Al(CH₃)₂Cl on RuAl(100), Al-terminated, precovered with acac (2.5 nm⁻²), 1.61 nm² cell, acac: acetylacetonate / r2SCAN+rVV10//rev-vdW-DF2 (remark: the same calculation in rev-vdW-DF2 missed its lab check on clean surfaces) / adsorption energy (negative if bound): -2.10 eV
the gas-phase abstraction Ru(CH2CHCHCH2)(PhEt) + F → Ru(cyclo[C(CHCH3)CHCHCHCHCH])(CH2CHCHCH2) + HF, PhEt: ethylbenzene / transition-state theory with Eckart tunneling on ωB97M-V//ωB97X-D3(BJ) (remark: not checked against measurements; in ωB97M-V at 300 °C it's limited by collisions, so only an upper bound; overstated, as the saddle lies below the reactants) / log10 of the reaction probability per collision (100 °C, high-pressure limit): 0.0 / log10 of the reaction probability per collision (200 °C, high-pressure limit): 0.0 / log10 of the reaction probability per collision (300 °C, high-pressure limit): 0.0 / log10 of the reaction probability per collision (400 °C, high-pressure limit): 0.0
amorphous In-Ga oxide (In:Ga = 1:2), O atom (of a hydroxyl; neighbours Ga at 1.96 Å (which has 5 O), In at 2.17 Å (6 O), In at 2.64 Å (7 O); H at 1.000 Å; 1.0 Å from the defect) at an O vacancy holding two H (charge +2; as one H on metal and a hydroxyl; the missing O was bonded to 1 In and 2 Ga; nearest metals Ga at 1.9 Å, In at 2.2 Å, Ga at 2.5 Å, Ga at 2.8 Å and Ga at 3.6 Å) / r2SCAN ΔSCF (remark: a learned potential made the glass; without the cell's charged background, about 0.2 eV higher per unit of positive charge) / core-level O 1s binding-energy shift (relative to its element's mean in the defect-free film): 0.88 eV
free monolayer of h-BN, one impact of a neutral 25 eV Kr atom, incident along the normal, on a line that passes 0.71 Å from B at the top and 0.73 Å from N at the top, slab at 0 K, at the moment of the greatest force on the projectile / PBEsol on r2SCAN geometries (remark: not checked against measurements; one trajectory, not a mean) / potential energy (relative to the slab at rest and the projectile far away): 8.28 eV
HfO2 [Pca21], N on O's site next to Ti on Hf's site, charge 0, spin 1/2, on the O site with 3 Hf at a mean 2.10 Å, about C1 symmetry, nucleus: O with 3 Hf at 2.04 to 2.15 Å, 2.86 Å from the atom with the most spin / PBEsol on HSE06 geometries (remark: this charge is never the stable one; the electron may be partly the host's own) / isotropic ¹⁷O hyperfine coupling a: -5.92 MHz / axial ¹⁷O hyperfine coupling b (A∥ = a + 2b): -3.55 MHz / quadrupole coupling eQVzz/h of ¹⁷O: 1.79 MHz / net spin on the atom (in its Voronoi cell): 0.021 electrons
SiH₂Cl–H bond-breaking step SiH₃Cl* → SiH₂Cl* + H* on Si-terminated t-MoSi₂(112) with 1.8 C₆H₆ nm⁻² preadsorbed, 1.65 nm² cell / rev-vdW-DF2 (remark: this method missed its lab check on clean surfaces' barriers; DFT didn't follow the whole path) / activation barrier from the adsorbed reactant: 0.35 eV / energy of the transition state relative to the gas-phase reactant: -0.08 eV
silicon (100) (clean p(2×2) buckled-dimer starting surface, added fluorine coverage 13.5 nm⁻²), one impact of a neutral 50 eV Ar atom, incident at 55° from the normal, on a line that passes 1.98 Å from F 1.0 Å above the top and 0.81 Å from F 0.9 Å above the top, slab at 0 K / RPBE on r2SCAN geometries (remark: not checked against measurements; the slab is thin for this impact; one trajectory, not a mean) / lasting energy change (of the relaxed slab and whatever left it, at rest, over the untouched slab and the free projectile): 7.51 eV
clean (0001) surface of β-Si₃N₄, Cl atom (in Cl4Si2; bonded to Si, and to Si of the surface; Cl-Si 2.22 Å, Cl-surface Si 2.33 Å) of reacted Si2Cl6 (split into Cl4Si2 (on N and Si) and 2 × Cl (on Si)), coverage 0.67 per nm² / PBEsol ΔSCF on r2SCAN+rVV10 geometries (remark: its lab check passed, but had no case like this; the surface is metastable, as it has a lower form; other products may be lower) / core-level Cl 2p3/2 binding energy (from the vacuum level of the adsorbate-free surface, calibrated to one measured line): 206.00 eV